Computed values

Formula & Case & Functional & Remark & Result \\
\hline
tetragonal Fe-doped BaTiO$_{3}$ with the Fe_Ti–V_O pair sitting at its 180° (100) domain wall & SrTiO$_{3}$-clamped a and b, pair at (0.5, 0.5, 0.5) and (0, 0.5, 0.5) of nonpolar parent cell, total charge +1, DW area 65 Å²/pair, moving DW kept flat & r2SCAN+rVV10 & not checked against measurements; uncorrected for its images' field, which can attract the wall & energy barrier for the domain wall to step through the defect in the easier direction 0.179 eV; domain-wall step barrier through the defect, harder direction 0.209 eV; maximum cumulative energy rise as the domain wall passes the defect, easier direction 0.361 eV; overall activation energy for the domain wall to cross the defect, harder direction 0.370 eV \\
wurtzite GaN with P replacing N at the 180° domain wall on (21$\bar{3}$0) & IDB* structure, kink-kink separation 2.5 cells, kink-mediated wall motion using the existing kinks, defect charge state q = 0, areal density 1/(87 Å²) on the wall & HSE06 on r2SCAN+rVV10 geometries & not checked against measurements & energy barrier for the domain wall to step through the defect in the easier direction 1.002 eV; domain-wall step barrier through the defect, harder direction 1.010 eV; maximum cumulative energy rise as the domain wall passes the defect, easier direction 1.309 eV; overall activation energy for the domain wall to cross the defect, harder direction 1.339 eV; activation energy for motion of an equal area of pristine domain wall 1.137 eV \\
wurtzite GaN with Cr replacing Ga at the 180° domain wall on (21$\bar{3}$0) & IDB* structure, kink-kink separation 2.5 cells, kink-mediated wall motion using the existing kinks, defect charge state q = 0, areal density 1/(87 Å²) on the wall & PBEsol on r2SCAN+rVV10 geometries & not checked against measurements & energy barrier for the domain wall to step through the defect in the easier direction 0.939 eV; domain-wall step barrier through the defect, harder direction 0.959 eV; maximum cumulative energy rise as the domain wall passes the defect, easier direction 1.384 eV; overall activation energy for the domain wall to cross the defect, harder direction 1.388 eV; activation energy for motion of an equal area of pristine domain wall 1.095 eV \\